Simulation summary

When Ti2PdRuSi4 (Pm) (at 3 GPa) is calculated with DFT-r2SCAN, the electronic density of states near the Fermi level (within about 0.2 eV) is 0.596 states/eV per atom.
We ran DFT (LDA) on ZrV3N4 (Pm-3m) and found that its electronic density of states near the Fermi level (within about 0.2 eV) is 0.815 states/eV per atom.
We ran r2SCAN+D4 on AuHg3 (P6_3/mmc, no. 194) (remark: doubtful) and found that its electronic density of states near the Fermi level (within about 0.2 eV) is 0.336 states/eV per atom.
When GaAl3As4 (P-3m1, no. 164) (-3.6% (11-20) biaxial strain) is calculated with r2SCAN+rVV10, the electronic density of states near the Fermi level (within about 0.2 eV) is 0.240 states/eV per atom.